monoclinic AuLaO2 [P2/c] / r²SCAN / average O 1s screening shift 0.96 eV